Simulation summary

[DFT (r2SCAN)] an O vacancy holding one H in amorphous In-Si-Zn oxide (In:Si:Zn = 3:1:2), charge 0, with H bonded to Zn at 1.72 Å, In at 2.22 Å, and 2.55 Å from the nearest O (remark: a learned potential made the glass): QB(H) = -0.44 e
[DFT (PBEsol)] β-phase Si₃N₄ (0001) surface with areal densities of 6.0 NH₂/nm² and 6.0 NH/nm², band of the symmetric N-H stretch of weakly hydrogen-bonded NH2 bonded to Si (4 modes per cell) at the reacting site before the step N-H* + HfCl4 → N-HfCl3* + HCl, cell area 1.5 nm²: ⟨d⟩ of the stretching bonds = 1.023 angstrom
[PBE0-D3(BJ)//ωB97X-D3(BJ)] the reactant complex of the gas-phase abstraction Rh(Me-amd)(CO)2 + Br → Rh(CH3NC(CH3)NCH2)(CO)2 + HBr, doublet; Me-amd: N,N'-dimethylacetamidinate (remark: not checked against measurements): enthalpy at 298 K with respect to the infinitely separated reactants = -143.2 kJ/mol
[hybrid DFT (HSE06)] ScAl7N8 in Cm, Nb on Sc's site, an ordered alloy: ZPL energy for hole capture by the +1 charge state = 3.04 eV, Franck-Condon shift dFC for capture of a hole by a center of charge +1 = 0.82 eV, average vibrational quantum for hole capture by a center of charge +1 = 87 meV, Huang–Rhys factor S (lower bound, hole capture, q = +1) = 9.5, classical barrier for nonradiative hole capture in charge state +1 = 1.50 eV, peak emission energy Eem for hole capture at charge +1 (if radiative) = 2.22 eV
[HSE06 on r2SCAN geometries] amorphous InGaO_x (In/Ga = 1/5), Ga atom (bonded to 4 O at 1.81 to 1.87 Å), defect-free quenched configuration #8 (remark: such values missed their lab check; a learned potential made the glass): NQCC C_Q for Ga-71 = 15.7 MHz
[DFT (r2SCAN)] O interface diffusion at the Cu(111) ∥ TaN(0001) CSL interface (WC-type TaN, N termination), periodic interface cell with 4:3 surface cells, 30° between the lattices, TaN strain -0.6% × -0.6% (remark: this method missed its lab check; an idealized interface): Q ∥ [1̄01] (incl. any defect formation) = 0.77 eV, Q ∥ [12̄1] (incl. any defect formation) = 0.77 eV, minimum activation energy over directions, referenced to bulk diffusion = 0.18 eV, activation energy in the easiest direction minus the bulk value, plus the segregation energy = -0.03 eV
[rev-vdW-DF2//r2SCAN+rVV10] Ta(110) clean surface, reaction Ni(CO)4 → Ni(CO)3* + CO* (dissociative adsorption), 1.23 nm² surface cell (remark: r2SCAN+rVV10 missed its lab check on barriers): energy barrier measured from the adsorbed state = 0.47 eV, ΔE‡ measured from the infinitely separated reactants = -5.88 eV, ΔE‡_rev = 0.10 eV
[TASK on r2SCAN geometries] Sn-doped AlAs (F-43m, 6.8×10²⁰ cm⁻³, 3.12% of Al sites substituted), neutral dopants in a periodic supercell, undoped r2SCAN lattice parameters, without SOC (remark: not checked against measurements; dopant states pin the Fermi level, so the carrier count is an estimate): projection of the CBM state onto Sn = 4.9 %, conduction-band-edge spin splitting ΔEc (minority − majority) = 0.031 eV
[r2SCAN on r2SCAN+rVV10 geometries] clean Rh(111) surface, O atom (in CO; bonded to C) of the adsorbed product of the step Ni(CO)4 → Ni(CO)3* + CO*, 1.01 nm⁻² coverage (remark: the product may have lower forms): O Bader charge (ground state) = -1.11 e, net Bader charge of the core-ionized oxygen atom, core-hole charge included = -0.73 e, screening electrons gained by the adsorbate with the core hole (Bader count, which overstates charge transfer) = 0.91
[r2SCAN+rVV10] bare (0001) surface of α-Al₂O₃, ligand transfer O* + BF3 → O-BF2* + F*, which hands F to a top Al atom (originally bonded to 3 O), 1.37 nm² surface cell: fluorine-aluminum distance in the transition-state geometry, for the bond that forms = 1.68 angstrom, boron-oxygen distance in the transition-state geometry, for the bond that forms = 1.42 angstrom, interatomic B-F distance in the activated complex (bond cleaved by the reaction) = 2.16 angstrom, lower bound on the imaginary-mode wavenumber of the transition state = 58 cm⁻¹
[r2SCAN-D4//ωB97X-D3(BJ)] reactant complex of the gas-phase ligand exchange SiH(CH3)2(N(CH3)2) + BH3 → SiH2(CH3)(N(CH3)2) + BH2CH3, singlet state (remark: not checked against measurements): enthalpy at 298 K with respect to the infinitely separated reactants = -145.5 kJ/mol
[DFT (r2SCAN)] interstitial C at the Si-terminated CoSi₂(111)/Ru(0001) coincidence interface, area per solute 0.86 nm², surface cell ratio 7:13, relative rotation 5.2°, residual Ru strain 2% / 2% (remark: not checked against measurements; an idealized interface, with no sites tried inside the Ru; it's nearly two separate defects in one place; it has slipped into the other material's first layer): segregation energy from its most stable form, which pushes one Co off its site into an interstice, in bulk CoSi2 (negative if bound) (most stable site) = -1.97 eV
[r2SCAN with HSE06 band edges] ZnMgO₂ in Pmc2₁, phosphorus replacing oxygen, ordered alloy, substitution at a 2a site surrounded by 2 magnesium and 2 zinc atoms, on average 1.98 Å away (remark: a further charge may be stable; this method missed its lab check): lowest stable defect charge state = -1 e
[DFT (r2SCAN)] BeO in P63mc, wurtzite structure, in tension along [10-10], other stresses relaxed: lowest normal-mode frequency of a small supercell at tensile strain ε = 12.5% (centre-of-mass translations omitted, negative for an unstable mode) = 7.09 THz
[r2SCAN on r2SCAN+rVV10 geometries] a free-standing (100) film of 6 cation layers cut from antipolar orthorhombic (Pbca) Hf0.5Zr0.5O2, indexed on a 10.0 × 5.2 × 5.1 Å cell, Hf and Zr in alternate planes, with 4 H2O taken up on each face per 27 Å² cell (remark: the same calculation in r2SCAN+rVV10 missed its lab check; the bare film is only metastable): ΔE_ads per H₂O vs. the bare slab (exothermic if negative) = -1.195 eV
[TASK] interstitial C atom close to the interface between Al₂O₃ and 4H-SiC(0001), 4.0 Å from interface 2 on the amorphous Al₂O₃ side, C face (0001̄) of 4H-SiC, q = +2: 1 Al + 2 O bonds, q = -4: 5 Al bonds (remark: one site in one model; includes a wider rearrangement of the stack; the defect moves or rebonds away from this site; its depth differs with its charge; the same calculation in HSE06 missed its lab check): thermodynamic transition level ε(-3/-4) relative to the 4H-SiC valence band maximum = 2.34 eV
[DFT (r2SCAN)] amorphous In-Ga oxide (In:Ga = 1:2), O atom (bonded to 2 In and 2 Ga; 2.71 Å from the defect) at interstitial H (charge +1; as a hydroxyl; nearest metals Ga at 2.4 Å, Ga at 2.4 Å, Ga at 3.0 Å, Ga at 3.1 Å and In at 3.4 Å) (remark: not checked against measurements; a learned potential made the glass; without the cell's charged background, about 0.2 eV higher per unit of positive charge; with the core hole its sign may differ): initial-state O 1s core-level binding energy shift relative to the O average in the defect-free film = 0.24 eV, ΔEB(O 1s, initial state) with respect to the same site in the defect-free cell = 0.20 eV
[rev-vdW-DF2//r2SCAN+rVV10] Si(OEt)4 adsorbed on bare GaAs(110), non-dissociative adsorption, θ = 0.74 nm⁻² (remark: the same calculation in r2SCAN+rVV10 missed its lab check): adsorption energy (negative if bound) = -0.98 eV
[DFT (r2SCAN)] polar orthorhombic hafnium oxide in Pca2₁, yttrium replacing hafnium next to carbon replacing oxygen, defect charge +1, O site with CN = 3, C1 point symmetry: average C–O bond length over 2 bonds to the defect C = 1.517 angstrom, total spin magnetic moment = 0 Bohr magnetons
[RPBE] lone Bi adatom on W-terminated WC(0001) with nothing else adsorbed, unreacted adsorbed state (remark: the same calculation in r2SCAN+rVV10 missed its lab check): binding energy relative to the free atom (positive = bound) = 3.48 eV
[PBEsol on rescaled r2SCAN geometries] tantalum carbide in Fm3̄m, bromine at an interstitial site, Br kicks out one C and occupies its site, HBr and H₂ partial pressures of 1 bar each, neglecting compound formation (remark: not checked against measurements; the small cell strains the interstitial, raising its energy): common logarithm of the equilibrium Br-to-host atom ratio in solid solution at 100 °C = -152.2, common logarithm of the equilibrium Br-to-host atom ratio in solid solution at 400 °C = -86.5, common logarithm of the equilibrium Br-to-host atom ratio in solid solution at 800 °C = -56.0
[r2SCAN on HSE06 geometries] beta-Ga2O3 in C2/m, Cl on O's site next to Li on Ga's site, charge +1, spin 1, on the Ga site with 4 O at a mean 1.84 Å and the O site with 3 Ga at a mean 1.91 Å, about Cs symmetry, nucleus: Ga with 6 O at 1.93 to 2.07 Å, 1.99 Å from the atom with the most spin, mean of 2 alike: e²qQ/h for ⁶⁹Ga = 11.5 MHz, Voronoi spin population of the atom = -0.006 electrons
[r2SCAN ΔSCF on r2SCAN+rVV10 geometries] clean Pt(111) surface, surface Pt atom (bonded to 9 Pt, and to 2 C of the adsorbate; 0.1 Å above the adsorbate-free surface's top heavy atom; one of 2 alike) beside intact adsorbed aniline, 0.94 nm⁻² coverage (remark: its lab check passed, but had no case like this): Pt 4f7/2 core-level binding energy relative to EF (calibrated against one experimental peak) = 71.54 eV, Pt 4f7/2 core-level shift with respect to the substrate line = 0.48 eV, initial-state part of BE(Pt 4f7/2) − BE(substrate Pt 4f7/2) = 0.18 eV, relaxation contribution to the Pt 4f7/2 chemical shift with respect to the substrate peak = 0.30 eV
[r2SCAN+rVV10] polar orthorhombic (Pca21) HfO2 with Al on 3.12% of the cation sites, Y on 3.12% of the cation sites and compensating vacancies on 1.56% of the O sites, stress-free, one quasi-random Hf30AlYO63 cell, uniform polarization reversal through the tetragonal structure (remark: the tetragonal structure is distorted): transition-state cell volume normalized per cation site = 33.51 Å3, calculated E_gap (at the transition state) = 4.8 eV
[DFT-LDA] 6-layer WSe₂ with AbA BcB AbA BcB CaC AbA stacking, registry given bottom first, anions in caps (remark: not checked against measurements; the LDA lacks long-range dispersion): interlayer adhesion energy per interface = 12.44 meV Å⁻²
[RPBE ΔSCF on r2SCAN+rVV10 geometries] clean Al(111) surface, C atom (bonded to 2 C and O, and to Al of the surface) of intact adsorbed hexafluoroacetylacetone (enol), 0.91 nm⁻² coverage (remark: not checked against measurements): core-level C 1s binding-energy shift (relative to C bonded to O and 2 C in gaseous Hhfac, 1.31, 1.36 and 1.52 Å from its heavy neighbours, after adding the adsorbate-free surface's work function) = -3.97 eV
[hybrid DFT (HSE06)] rhombohedral LaAlO3 in R-3c, Fe on Al's site, in its lowest form at each charge (remark: rough, as the host's stress is far from linear; the supercell may bias an open shell's anisotropy; not checked against measurements): dE_f/dε_∥ ((001) biaxial strain, tension positive, charge state -1, EF = E_VBM) = -267 meV/%, dE_f/dε (uniaxial stress ∥ [100], tensile ε > 0, q = -1, EF = E_VBM) = -59 meV/%
[DFT (r2SCAN)] amorphous InZnO_x (In/Zn = 5/1), O atom (neighbours In at 2.17 Å (which has 4 O), In at 2.18 Å (5 O), In at 2.19 Å (6 O), In at 2.33 Å (6 O); 3.61 Å from the defect) at an O vacancy holding two H (charge 0; as two H on metals; the missing O was bonded to 2 In and 1 Zn; nearest metals Zn at 1.9 Å, In at 2.2 Å, In at 2.4 Å, Zn at 3.2 Å and In at 3.4 Å) (remark: such values missed their lab check; a learned potential made the glass; the structure isn't a minimum in HSE06): oxygen-17 quadrupolar coupling C_Q = 2.27 MHz, EFG tensor asymmetry = 0.67
[hybrid DFT (HSE06)] oxygen interstitial near the interface between monoclinic ZrO₂(001) and amorphous SiO₂, 2.4 Å into the monoclinic ZrO2 from interface 1, bonded to 1 O at charge +2, bonded to 1 Si + 1 Zr at charge -2 (remark: one site in one model; includes a wider rearrangement of the stack; the defect moves or rebonds away from this site; not converged with the cell's size; its depth differs with its charge; this method missed its lab check): +2/0 transition energy with respect to the valence-band top of monoclinic ZrO₂ = 2.21 eV, (+2/0) CTL below the CBM of m-ZrO₂ = 3.00 eV, (+2/0) charge transition level above the a-SiO₂ VBM = 2.75 eV, EC − Et (+2/0, a-SiO₂) = 4.72 eV
[a mean-field microkinetic model on rev-vdW-DF2 (worse than guessing on published processes)] Ir growth on Ir(100) by thermal ALD, half-cycle A: Ir(CH₂CHCH₂)(CO)₃, half-cycle B: HCOOH, doses: 10 Pa for 2 s then 100 Pa for 10 s, with 5 s purges (remark: this model missed its lab check; the precursor already loosens a ligand as it lands; the model has no sink for the precursor's carbon, so any that stays limits growth; no growth of Ir, with solid C favoured; that may be false, as this functional puts deposition too far uphill): net number of Ir atoms deposited per unit area per cycle at 100 °C = 0.00 atoms/nm², net number of Ir atoms deposited per unit area per cycle at 200 °C = 0.013 atoms/nm²
[PBEsol + Landauer transport] Cl in the Cu (fcc) Σ27 (115)[11̄0] symmetric tilt grain boundary, dopant on Cu site, 3.01 dopant atoms/nm² (remark: the same calculation in r2SCAN missed its lab check on pure metals' clean boundaries; may depend on the cell's size; the solute changed the boundary's structure; may not be converged): added area-specific resistance vs. the undoped boundary = 0.284 fΩ m², specific resistance = 0.405 fΩ m², R̄ = 31.5 %, Landauer conductance per unit area = 0.7762 ×10¹⁵ S/m²
[RPBE//rev-vdW-DF2] the reaction MoCl4* + B* → MoCl3* + BCl* on Mo(321) precovered with 16.2 B per nm², 1.11 nm² cell (remark: a pose with a barely broken bond is lower; an adsorbed state may be short-lived; it may split as it lands; the search may have missed a lower arrangement of the layer; only an estimate, as no saddle converged): activation barrier from reactants adsorbed at infinite separation = 0.17 eV